According to hybrid DFT (HSE06), Zn5S3Te2 (space group No. 119) has a calculated Eg (direct) of 2.106 eV.

At the DFT (PBEsol) level, RbCdBiBr3Cl3 (space group No. 1) (remark: doubtful) shows a conduction-band effective mass of 0.93 m_0.

At the DD-RSH-CAM+SOC level, Sr6SbAs2Br3 (space group No. 12) shows a calculated bandgap of 2.2 eV.

According to evGW@r²SCAN, TlInSeCl6 (space group No. 82) (-1.6% uniaxial strain along [001]) has a calculated Eg (direct) of 4.622 eV.